Simulation summary

| Formula | Functional | Remark | Formation energy (against CH4(g) and H2(g)) [eV] |
|---|---|---|---|
| CCHC adsorbed on Ru(10-15) | RPBE//rev-vdW-DF2 | the same calculation in rev-vdW-DF2 missed its lab check | 4.17 |